Computed values

Crystal & Symmetry & System & Theory & Result \\
\hline
Mn2NiPt9 & P-3m1 & +0.8% biaxial strain in the (0001) plane & DFT-HSE06 & density of states within about 0.4 eV of the Fermi energy 0.585 states/eV per atom; degree of spin polarisation around EF -6.95 %; highest spin moment of any atom 4.370 μB \\
ordered VSe0.25S1.75 & R3m, no. 160 & - & r2SCAN+D3(BJ) & density of states within about 0.4 eV of the Fermi energy 0.459 states/eV per atom; degree of spin polarisation around EF 63.90 %; Γ-point frequency of the computational cell's topmost phonon branch 408.1 cm-1; highest spin moment of any atom 1.091 μB; energy of mixing ΔE_mix (reference states: VSe2 and VS2, both in space group R-3m) -3.286 meV per atom \\